DFT results

formula  space group  system  functional  remark  mean electron effective mass [electron masses]
SrCaSn2O6  Pmn21  -  r2SCAN  -  0.39
orthorhombic MgS4SeZn4  Imm2, orthorhombic  -  r2SCAN  -  0.20
orthorhombic Mg2O4Pt  Cmmm, orthorhombic  -  PBEsol  doubtful  0.75
monoclinic C2H6Hg2O6S2  C2/c, monoclinic  under 4.5 GPa pressure  MS0  -  0.67
tetragonal O10Pb4Zr3  I4/mmm, tetragonal  -  r2SCAN  -  0.42
Bi4Sn3O12  I4/mmm  -  r2SCAN+D3(BJ)  doubtful: two programs disagree under rev-vdW-DF2  0.39
rhombohedral BrRb  R3m, rhombohedral  -  r2SCAN  -  0.39
K2NiF4-type Ba2O4Sn  -  under uniaxial strain of +1% in the [110] direction  LDA  -  0.38
BeCd2Se2Te  P3m1  -  PBEsol  -  0.10
C18H4I4N4S4  P-1  at 2 GPa  rVV10  doubtful: the cell isn't fully relaxed  1.08
rhombohedral Al6As5N  R3, rhombohedral  -  PBEsol  -  0.12
Sc2In2N3F3  C2  -  LAK  -  0.41
rhombohedral Ge3H3O6Y  R3m, rhombohedral  -  r2SCAN  -  0.85
monoclinic AsB2Ga4N4P  Cm, monoclinic  -  PBEsol  doubtful  0.21
orthorhombic HgO8SiZn5  Immm, orthorhombic  -  r2SCAN  -  0.23
orthorhombic GeLi8O8Sn  Amm2, orthorhombic  shear strain of +4.5% between the [010] and [001] directions  r2SCAN  -  0.61